Within r²SCAN, YRhZn2 [Cmcm] is found to have an electronic density of states at the Fermi level N(EF) of 0.53 per eV per atom. Within r²SCAN, SrAuZn2Sn [I4mm, No. 107] is found to have an electronic density of states at the Fermi level N(EF) of 0.31 per eV per atom. BaIn3Ga [I4mm] was studied in r²SCAN, where its electronic density of states at the Fermi level N(EF) equals 0.19 per eV per atom. Rh5Ir7 [C2/m] was studied in r²SCAN, where its electronic density of states at the Fermi level N(EF) equals 1.06 per eV per atom. Within r²SCAN, Zr2InN [P63/mmc] is found to have an electronic density of states at the Fermi level N(EF) of 0.40 per eV per atom. Within r²SCAN, TiMoGe [Pnma, No. 62] is found to have an electronic density of states at the Fermi level N(EF) of 0.45 per eV per atom. Within r²SCAN, CaRhGa [P4/nmm, No. 129] is found to have an electronic density of states at the Fermi level N(EF) of 0.25 per eV per atom. CaMg14Si [Amm2, No. 38] was studied in r²SCAN, where its electronic density of states at the Fermi level N(EF) equals 0.42 per eV per atom. Within r2SCAN+rVV10, AgBi2Se4 [C2/m] is found to have an electronic density of states at the Fermi level N(EF) of 0.67 per eV per atom. Ta5Ni [C2/m] was studied in r²SCAN, where its electronic density of states at the Fermi level N(EF) equals 0.80 per eV per atom. Within r²SCAN, beta-LiPb [Pm-3m] is found to have an electronic density of states at the Fermi level N(EF) of 0.32 per eV per atom. Within r²SCAN, LaPdZn6 [P4/mmm] is found to have an electronic density of states at the Fermi level N(EF) of 0.50 per eV per atom. Within r²SCAN, Ti4CrGe3 [I4/mcm] is found to have an electronic density of states at the Fermi level N(EF) of 0.56 per eV per atom. Y3Au2Si4 [C2/m, No. 12] was studied in r²SCAN, where its electronic density of states at the Fermi level N(EF) equals 0.37 per eV per atom. Within r²SCAN, CuMnIrS4 [Imma, No. 74] is found to have an electronic density of states at the Fermi level N(EF) of 0.20 per eV per atom. Within r²SCAN, Hf5RuZn4 [P4/mmm] is found to have an electronic density of states at the Fermi level N(EF) of 0.28 per eV per atom.